According to DFT (PBE), a 2D sheet of S2 W1 has a calculated Eg (direct) of 1.948 eV. At the PET-OMat-S+D3(BJ) (machine-learned potential) level, a 2D sheet of Bi2 Se1 Te2 (-2% biaxial strain in its plane) shows a lowest zone-center optical phonon frequency (negative if imaginary) of 38.04 cm⁻¹. According to DFT (PBE), Sn3Pb3Si2 in Pmm2 (at 1 GPa) has a density of states within about 0.2 eV of the Fermi energy of 0.174 states/eV per atom. According to DFT-LDA, As1 In1 Ni2 in Pmn2₁ has a ρ of 8.912 g/cc, a mean nearest-neighbour (NN) spacing of 2.385 Å, a lattice constant a of 3.344 Å, a b-axis length of 5.945 Å, a unit-cell edge length c of 5.757 Å and a mean distance d_avg of the 9 nearest atoms from the Ni site of 2.548 Å. At the DFT (PBE) level, α-Al2O3 in R-3c (-3.6% biaxial strain in the (0001) plane, other dimensions held) shows a reciprocal of the direction-averaged inverse hole effective mass of 1.226 m0, a total energy per atom referenced to zero strain of 47.08 meV per atom and a mean in-plane normal stress in the tension-positive convention of -25.26 GPa. According to r2SCAN meta-GGA, B1 In1 Sb2 in P4̄m2 (+3% uniaxial strain along [001], other dimensions held) has a mean nearest-neighbour (NN) spacing of 2.510 Å, a distance from boron to the closest atom in its first coordination shell of 2.413 Å and a distance from B to its farthest first-shell neighbor of 2.413 Å. According to DFT (PBEsol), In6N5P in P3m1 (+1.6% biaxial strain in the (0001) plane, other dimensions held) has a density of states within about 0.4 eV of the Fermi energy of 0.068 states/eV per atom, a total energy per atom referenced to zero strain of 6.606 meV per atom and a mean in-plane normal stress in the tension-positive convention of 3.993 GPa. At the LAK level, N6 Nb4 Ti1 V1 in Pmm2 (at 4 GPa) shows a density of states within about 0.4 eV of the Fermi energy of 0.491 states/eV per atom.